First-principles data

DFT (r2SCAN) gives neutral antisite Te on the Ge sublattice (TeGe) in PtGeTe in Pca2₁, orthorhombic (relative to the pure elements, supercell of 24 atoms) an E_f of 1.27 eV.